Calculated properties

compound, symmetry, system, method, remark, highest zone-center phonon frequency [cm-1]
N4NbTiZr2, "Pmmm, No. 47", -, AM05, without LO-TO splitting, 588
BiNa6Sb, "P-6m2, No. 187", +2% axial strain along [0001] at fixed cross-section, PBEsol, without LO-TO splitting, 188